First-principles data

At the r2SCAN level, Hf2OSe (P63/mmc) shows a theoretical density of 12.30 g/cm³, a mean nearest-neighbour (NN) spacing of 2.438 angstrom, a lattice parameter a of 3.223 angstrom, a cell parameter along the c axis of 13.56 angstrom and an average of the 6 shortest interatomic distances from the O site of 2.351 angstrom.
At the r2SCAN level, Ti4GaB2S (P-6m2) shows a theoretical density of 4.662 g/cm³, a mean nearest-neighbour (NN) spacing of 2.331 angstrom, a lattice parameter a of 3.230 angstrom, a cell parameter along the c axis of 12.41 angstrom and an average of the 6 shortest interatomic distances from the B site of 2.221 angstrom.
According to r2SCAN, SnPbSi2O8 (Cmm2) has a theoretical density of 6.916 g/cm³, a mean nearest-neighbour (NN) spacing of 1.837 angstrom, a lattice parameter a of 6.332 angstrom, a b-axis lattice constant of 6.419 angstrom, a cell parameter along the c axis of 6.026 angstrom and an average of the 6 shortest interatomic distances from the Pb site of 2.119 angstrom.
According to r2SCAN, Bi2SnTe (I-42d) has a theoretical density of 6.378 g/cm³, a mean nearest-neighbour (NN) spacing of 3.068 angstrom, a cell parameter along the c axis of 16.10 angstrom and an average of the 4 shortest interatomic distances from the Bi site of 3.069 angstrom.
At the PBEsol level, full-Heusler MnFe2Ge shows a theoretical density of 8.983 g/cm³, a mean nearest-neighbour (NN) spacing of 2.431 angstrom, a lattice parameter a of 5.614 angstrom and an average of the 8 shortest interatomic distances from the Ge site of 2.431 angstrom.
At the r2SCAN level, Hf3MoC4 (hafnium molybdenum carbide) (Cmmm) shows a theoretical density of 11.91 g/cm³, a mean nearest-neighbour (NN) spacing of 2.260 angstrom, a lattice parameter a of 6.466 angstrom, a b-axis lattice constant of 9.103 angstrom, a cell parameter along the c axis of 3.219 angstrom and an average of the 6 shortest interatomic distances from the Mo site of 2.244 angstrom.
According to r2SCAN, HfTi5C6 (hafnium titanium carbide) (P-3m1) has a theoretical density of 6.433 g/cm³, a mean nearest-neighbour (NN) spacing of 2.186 angstrom, a lattice parameter a of 3.103 angstrom, a cell parameter along the c axis of 15.16 angstrom and an average of the 6 shortest interatomic distances from the Hf site of 2.259 angstrom.
At the r2SCAN level, the Mg-Zr-Ru compound MgZrRu4 (F-43m) (+1% isotropic strain within the (001) plane) shows a theoretical density of 8.962 g/cm³, a mean nearest-neighbour (NN) spacing of 2.695 angstrom, a shortest bond length from Mg to its first coordination sphere of 2.974 angstrom, a maximum first-shell bond length around magnesium of 3.151 angstrom and a strain perpendicular to the (001) plane of -1.549 %.
According to r2SCAN, CaPdRuSi2 (F222) has a theoretical density of 5.970 g/cm³, a mean nearest-neighbour (NN) spacing of 2.553 angstrom and an average nearest-neighbor distance around Si (CN = 5) of 2.428 angstrom.
According to r2SCAN, Ge2SO3 (P21) has a theoretical density of 3.607 g/cm³, a lattice parameter a of 5.026 angstrom, a b-axis lattice constant of 7.320 angstrom, a cell parameter along the c axis of 5.640 angstrom, a conventional-cell β of 90.69 ° and an average nearest-neighbor distance around S (CN = 2) of 2.195 angstrom.
At the PBEsol level, CsRbIn2Cl6 (Cm) shows a theoretical density of 3.018 g/cm³, a mean nearest-neighbour (NN) spacing of 2.621 angstrom, a b-axis lattice constant of 8.791 angstrom, a cell parameter along the c axis of 5.951 angstrom, a conventional-cell β of 112.7 ° and a mean radius of the first coordination shell around the chlorine site of 2.436 angstrom.
According to r2SCAN, Pb2Zn2STe3 (Pm) has a theoretical density of 6.580 g/cm³, a mean nearest-neighbour (NN) spacing of 2.655 angstrom, a lattice parameter a of 7.354 angstrom, a b-axis lattice constant of 4.252 angstrom, a cell parameter along the c axis of 7.748 angstrom and a conventional-cell β of 90.39 °.
According to PBEsol, MgCdGe2Bi4 (I-4) has a theoretical density of 6.802 g/cm³, a mean nearest-neighbour (NN) spacing of 2.778 angstrom, a lattice parameter a of 6.594 angstrom, a cell parameter along the c axis of 12.55 angstrom and an average nearest-neighbor distance around Bi (CN = 4) of 2.812 angstrom.
According to r2SCAN, YNiAs (P63/mmc) has a theoretical density of 6.795 g/cm³, a mean nearest-neighbour (NN) spacing of 2.556 angstrom, a lattice parameter a of 4.019 angstrom, a cell parameter along the c axis of 7.775 angstrom and an average of the 3 shortest interatomic distances from the Ni site of 2.320 angstrom.
At the r2SCAN level, the Be-Zn compound BeZn2 (I4/mmm) shows a theoretical density of 6.334 g/cm³, a mean nearest-neighbour (NN) spacing of 2.477 angstrom, a lattice parameter a of 2.598 angstrom, a cell parameter along the c axis of 10.86 angstrom and an average of the 4 shortest interatomic distances from the Zn site of 2.477 angstrom.
At the HSE06 level, Cs4ZnP2 (cesium zinc phosphide) (R-3m) shows a theoretical density of 3.578 g/cm³, a mean nearest-neighbour (NN) spacing of 3.017 angstrom, a lattice parameter a of 6.199 angstrom, a cell parameter along the c axis of 27.57 angstrom and an avg. NN distance (P) of 2.218 angstrom.
At the HSE06 level, MgHg2ZnTeS3 (Cm) shows a theoretical density of 5.775 g/cm³, a mean nearest-neighbour (NN) spacing of 2.467 angstrom, a lattice parameter a of 8.422 angstrom, a b-axis lattice constant of 8.331 angstrom, a cell parameter along the c axis of 7.192 angstrom and a conventional-cell β of 125.5 °.
According to r2SCAN, Al3BP3N (Pmm2) has a theoretical density of 2.648 g/cm³, a mean nearest-neighbour (NN) spacing of 2.130 angstrom, a lattice parameter a of 3.501 angstrom, a b-axis lattice constant of 3.530 angstrom, a cell parameter along the c axis of 20.17 angstrom and an average of the 4 shortest interatomic distances from the N site of 1.967 angstrom.
At the r2SCAN level, the Pt-Al compound PtAl (P4/nmm) shows a theoretical density of 12.47 g/cm³, a mean nearest-neighbour (NN) spacing of 2.529 angstrom, a lattice parameter a of 4.023 angstrom, a cell parameter along the c axis of 3.656 angstrom and a closest interatomic contact involving platinum of 2.529 angstrom. Experimentally, PtAl (P213) has a density of 12.8 g/cm³ (X-ray).
At the PBEsol level, α-cristobalite GeO2 (P41212) shows a theoretical density of 3.898 g/cm³, a mean nearest-neighbour (NN) spacing of 1.753 angstrom, a lattice parameter a of 4.981 angstrom, a cell parameter along the c axis of 7.185 angstrom and an average nearest-neighbor distance around Ge (CN = 4) of 1.754 angstrom. Measurements on it find a = 4.99, c = 7.06 Å (α-cristobalite type). Measurements on GeO2 (rutile structure, P42/mnm) find a density of 6.279 g/cm³ (298 K).
At the r2SCAN level, the Sc-Ir-Pt-Sn compound ScIrPtSn (I-4m2) shows a theoretical density of 13.53 g/cm³, a mean nearest-neighbour (NN) spacing of 2.846 angstrom, a lattice parameter a of 4.189 angstrom, a cell parameter along the c axis of 7.705 angstrom and an average of the 12 shortest interatomic distances from the Ir site of 2.885 angstrom.
At the r2SCAN level, GeSnSTe (C2/m) shows a theoretical density of 5.601 g/cm³, a mean nearest-neighbour (NN) spacing of 2.732 angstrom, a lattice parameter a of 13.48 angstrom, a b-axis lattice constant of 4.169 angstrom, a cell parameter along the c axis of 7.525 angstrom and a conventional-cell β of 100.3 °.
At the PBEsol level, the Hf-Rh-Pt-Mg compound HfRhPtMg (I-4m2) shows a theoretical density of 12.92 g/cm³, a mean nearest-neighbour (NN) spacing of 2.768 angstrom, a lattice parameter a of 4.284 angstrom, a cell parameter along the c axis of 7.016 angstrom and an average of the 12 shortest interatomic distances from the Mg site of 2.855 angstrom.
According to PBEsol, chalcopyrite CuInTe2 has a theoretical density of 6.078 g/cm³, a mean nearest-neighbour (NN) spacing of 2.620 angstrom, a lattice parameter a of 6.183 angstrom, a cell parameter along the c axis of 12.39 angstrom and an average nearest-neighbor distance around Te (CN = 4) of 2.686 angstrom. Experimentally, CuInTe2 (I-42d) has a density of 6.1 g/cm³ (chalcopyrite) and a = 6.179, c = 12.365 Å (chalcopyrite, 298 K).
At the r2SCAN level, the Ag-Au-Sn compound Ag2AuSn2 (P3m1) shows a theoretical density of 9.756 g/cm³, a mean nearest-neighbour (NN) spacing of 2.813 angstrom, a lattice parameter a of 4.611 angstrom, a cell parameter along the c axis of 6.010 angstrom and an average of the 11 shortest interatomic distances from the Ag site of 3.055 angstrom.
At the HSE06 level, AsPO4 (Cmcm) shows a theoretical density of 3.397 g/cm³, a mean nearest-neighbour (NN) spacing of 1.591 angstrom, a lattice parameter a of 6.606 angstrom, a b-axis lattice constant of 6.487 angstrom and a cell parameter along the c axis of 7.752 angstrom.
At the r2SCAN level, Ni3Sn2Pb (R32) shows a theoretical density of 9.784 g/cm³, a mean nearest-neighbour (NN) spacing of 2.550 angstrom, a lattice parameter a of 6.936 angstrom, a cell parameter along the c axis of 15.17 angstrom and an average of the 8 shortest interatomic distances from the Ni site of 2.609 angstrom.
According to r2SCAN, InAl4P3Bi2 (R3m) has a theoretical density of 4.718 g/cm³, a mean nearest-neighbour (NN) spacing of 2.457 angstrom, a lattice parameter a of 4.174 angstrom, a cell parameter along the c axis of 51.34 angstrom and an average of the 4 shortest interatomic distances from the Bi site of 2.686 angstrom.
According to r2SCAN, TiZrW2N4 (Amm2) has a theoretical density of 11.13 g/cm³, a mean nearest-neighbour (NN) spacing of 2.139 angstrom, a lattice parameter a of 2.902 angstrom, a b-axis lattice constant of 5.713 angstrom, a cell parameter along the c axis of 10.13 angstrom and an average of the 6 shortest interatomic distances from the Zr site of 2.269 angstrom.
According to r2SCAN, Hf4RhAg (P4/mmm) has a theoretical density of 13.08 g/cm³, a mean nearest-neighbour (NN) spacing of 2.910 angstrom, a lattice parameter a of 3.233 angstrom, a cell parameter along the c axis of 11.23 angstrom and an average of the 12 shortest interatomic distances from the Ag site of 3.076 angstrom.
According to r2SCAN, the W-Ir compound W3Ir5 (Amm2) has a theoretical density of 21.42 g/cm³, a mean nearest-neighbour (NN) spacing of 2.713 angstrom, a lattice parameter a of 4.415 angstrom, a b-axis lattice constant of 5.510 angstrom, a cell parameter along the c axis of 9.640 angstrom and an average of the 12 shortest interatomic distances from the W site of 2.750 angstrom.
At the r2SCAN level, LaScP (lanthanum scandium phosphide) (I4/mmm) shows a theoretical density of 5.018 g/cm³, a mean nearest-neighbour (NN) spacing of 2.922 angstrom, a lattice parameter a of 4.243 angstrom, a cell parameter along the c axis of 15.79 angstrom and an average of the 9 shortest interatomic distances from the P site of 3.010 angstrom.